crystal  space group  case  method  energy relative to the unstrained structure [meV/atom]  avg. in-plane stress (+ = tension) [GPa]
Zn2Hg4Se5Te  P3m1  +3% biaxial strain in the (10-10) plane  r2SCAN+SOC  12.05  2.291